Computed values

La4Ti9Si4O30 in C2/m, (10-1) surface plane; r²SCAN; ΔE_ads of undissociated CH4 at the r²SCAN level: -0.24 eV
chalcopyrite CuGaSe2 in I-42d; r²SCAN; formation energy of the most stable exchange antisite pair: 1.01 eV
KLuGe2O6 in C2/c; HSE; computed direct band gap: 5.37 eV; computed energy gap including spin-orbit interaction: 5.36 eV
CsSbSe2 in P21/c; r²SCAN; volumetric mass density: 4.64 g/cc; E_hull (compound itself excluded from the hull): -18 meV per atom; cohesion energy: 2.92 eV atom⁻¹; vs experiment: density = 4.92 g/cm³ (direct density measurement)
HgIn4As4Se in R3m; r²SCAN; volumetric mass density: 6.01 g/cc; E_hull (compound itself excluded from the hull): 5 meV per atom; cohesion energy: 2.77 eV atom⁻¹
TiSn7O16 in Immm; HSE; computed energy gap including spin-orbit interaction: 3.48 eV; volumetric mass density: 6.65 g/cc; E_hull (compound itself excluded from the hull): 17 meV per atom
La6Ge2AsTe3 in C2/m; r²SCAN+rVV10; total magnetic moment per atom: 0.00 μ_B/atom
MgRhIn4 in I4/mcm; r²SCAN; ΔH_f: -0.30 eV atom⁻¹